DFT results

GeTe4Zn2 (I-42m), 600 K by r²SCAN+rVV10 => frequency below which heat is carried in 100 nm grains (50%) 34 cm-1, frequency below which heat is carried in 100 nm grains (90%) 68 cm-1
CdPt3O6 (Cmmm), at 600 K by r²SCAN => frequency below which heat is carried in 100 nm grains (50%) 106 cm-1, frequency below which heat is carried in 100 nm grains (90%) 254 cm-1
BeGeN2 (Pna21), 300 K by r²SCAN => frequency below which heat is carried in 100 nm grains (50%) 149 cm-1, frequency below which heat is carried in 100 nm grains (90%) 302 cm-1
Na5SnP3 (P21/c), at 300 K by r²SCAN => frequency below which heat is carried in 100 nm grains (50%) 42 cm-1, frequency below which heat is carried in 100 nm grains (90%) 165 cm-1
LiCa4B3N6 (Im-3m), at 600 K by r²SCAN => frequency below which heat is carried in 100 nm grains (50%) 116 cm-1, frequency below which heat is carried in 100 nm grains (90%) 234 cm-1
FeMnNiS3 (P21/m), 300 K by r²SCAN+rVV10 => frequency below which heat is carried in 100 nm grains (50%) 48 cm-1, frequency below which heat is carried in 100 nm grains (90%) 116 cm-1
CdF6Pt (R-3), 300 K by r²SCAN => frequency below which heat is carried in 100 nm grains (50%) 41 cm-1, frequency below which heat is carried in 100 nm grains (90%) 108 cm-1
BeMgO2 (Pna21), 300 K by r²SCAN => frequency below which heat is carried in 100 nm grains (50%) 160 cm-1, frequency below which heat is carried in 100 nm grains (90%) 423 cm-1
helvite (Be3Mn4O12SSi3), 600 K by r²SCAN+U => frequency below which heat is carried in 100 nm grains (50%) 69 cm-1, frequency below which heat is carried in 100 nm grains (90%) 188 cm-1
Mg2GeS4 (I-42m), at 600 K by r²SCAN => frequency below which heat is carried in 100 nm grains (50%) 60 cm-1, frequency below which heat is carried in 100 nm grains (90%) 202 cm-1
Sr2CuO2Cl2 (I4/mmm), at 600 K by r²SCAN => frequency below which heat is carried in 100 nm grains (50%) 85 cm-1, frequency below which heat is carried in 100 nm grains (90%) 288 cm-1
As2CuSb (I-42d), 300 K by r²SCAN+rVV10 => frequency below which heat is carried in 100 nm grains (50%) 56 cm-1, frequency below which heat is carried in 100 nm grains (90%) 105 cm-1
Ba3O7Sr4 (Immm), 300 K by r²SCAN => frequency below which heat is carried in 100 nm grains (50%) 72 cm-1, frequency below which heat is carried in 100 nm grains (90%) 292 cm-1
pyrite-type GeN2, 600 K by r²SCAN => frequency below which heat is carried in 100 nm grains (50%) 181 cm-1, frequency below which heat is carried in 100 nm grains (90%) 383 cm-1
As4BrKO6 (P6/mmm), 300 K by r²SCAN+rVV10 => frequency below which heat is carried in 100 nm grains (50%) 103 cm-1, frequency below which heat is carried in 100 nm grains (90%) 233 cm-1
itsiite (B2Ba2CaO14Si4), 300 K by r²SCAN => frequency below which heat is carried in 100 nm grains (50%) 74 cm-1, frequency below which heat is carried in 100 nm grains (90%) 456 cm-1